First-principles data

Al2BiO6Ru (R3, no. 146); DFT-PBEsol; mean atomic volume 10.4 Å^3/atom
CrMo6N8W (Pm, no. 6), -1% biaxial strain in the (001) plane; DFT-r2SCAN; density of states within about 0.4 eV of the Fermi energy 0.423 states/eV per atom